r2SCAN+D3(BJ) gives ZrSn2S6 (P-31m) a hole effective mass (harmonic mean over directions) of 0.788 m_0.

PBEsol+D3(BJ) predicts that Cs₂As₂P (Fmmm, No. 69) has a hole effective mass (harmonic mean over directions) of 0.488 m_0.

DFT-LDA gives Au₂SiO₃ (Cc, No. 9) (remark: doubtful: it relaxed to a cell whose proportions differ from the given one's by over 8%) a hole effective mass (harmonic mean over directions) of 1.090 m_0.

DFT (PBEsol) gives Ga₄NAs₂Sb (I-42m, No. 121) (remark: doubtful: the gap is so narrow that the bands may be inverted) a hole effective mass (harmonic mean over directions) of 0.071 m_0.

HSEsol predicts that MnNiS₂O₈ (P-3m1, No. 164) (remark: doubtful) has a hole effective mass (harmonic mean over directions) of 1.750 m_0.

mBJ gives MgHgPbSiP₄ (I-4, No. 82) a hole effective mass (harmonic mean over directions) of 0.421 m_0.

r2SCAN meta-GGA predicts that CdPbTa2O7 (Imma) (remark: doubtful) has a hole effective mass (harmonic mean over directions) of 1.748 m_0.

r2SCAN meta-GGA gives Li₃VS₃Se (R3m, No. 160) (remark: doubtful) a hole effective mass (harmonic mean over directions) of 1.872 m_0.

r2SCAN+D3(BJ)-ATM gives CuNbO₃ (P-1, No. 2) a hole effective mass (harmonic mean over directions) of 2.572 m_0.

DFT (PBEsol) predicts that Li2YO6I (R-3) (remark: doubtful) has a hole effective mass (harmonic mean over directions) of 2.611 m_0.

rVV10 gives a free-standing 2D crystal of Mo₃S₂Se₄ (Cm, No. 8) (2 layers) a hole effective mass (harmonic mean over directions) of 1.180 m_0.

DFT (PBEsol) gives Li₂TiTeO₆ (R3, No. 146) a hole effective mass (harmonic mean over directions) of 3.313 m_0.

r2SCAN meta-GGA gives BaSr₂CaO₄ (P4/mmm, No. 123) (remark: doubtful: two programs disagree under PBEsol) a hole effective mass (harmonic mean over directions) of 0.853 m_0 and a mixing energy relative to Sr₃CaO₄ and Ba₃CaO₄ in the Pm-3m structure of 34.34 meV/atom.

vdW-DF3-opt2 gives a sheet of Sn2PtSe6 (R-3) (1 layer) (remark: doubtful) a hole effective mass (harmonic mean over directions) of 0.771 m_0.

HSE06 hybrid DFT predicts that LiCd₂GaTe₄ (I-42m, No. 121) has a hole effective mass (harmonic mean over directions) of 0.311 m_0.

r2SCAN+D3(BJ) predicts that InAlS₂Se (Cmc2₁, No. 36) has a hole effective mass (harmonic mean over directions) of 0.840 m_0.

DFT (PBEsol) predicts that GaAl4As2Sb3 (I-4m2) has a hole effective mass (harmonic mean over directions) of 0.166 m_0, a GH of 32.34 GPa, a VRH-averaged elastic modulus E of 82.08 GPa, a C11 of 108.6 GPa and a C12 of 24.73 GPa.

LMBJ gives BaAl₂S₂Se₂ (Cccm, No. 66) a hole effective mass (harmonic mean over directions) of 0.954 m_0.

r2SCAN meta-GGA gives Ca₆SbP₅ (P31m, No. 157) a hole effective mass (harmonic mean over directions) of 0.496 m_0, a median optical transition energy E_med of 4.079 eV and a mixing energy relative to CaP and CaSb in the P-62m structure of 42.38 meV/atom.

DFT-LDA predicts that Ga₆Te₃SeS₂ (Cm, No. 8) has a hole effective mass (harmonic mean over directions) of 0.378 m_0.

SCAN gives BaSrSn₄O₆ (Amm2, No. 38) a hole effective mass (harmonic mean over directions) of 0.302 m_0.

mBJ predicts that SiBiTe₃ (P-31m, No. 162) has a hole effective mass (harmonic mean over directions) of 0.798 m_0.

r2SCAN+D3(BJ)-ATM gives a free-standing 2D crystal of GeBiTe₃ (P-31m, No. 162) (1 layer) a hole effective mass (harmonic mean over directions) of 0.672 m_0.

rVV10 predicts that Si₄SOSe₆ (Cm, No. 8) has a hole effective mass (harmonic mean over directions) of 2.279 m_0.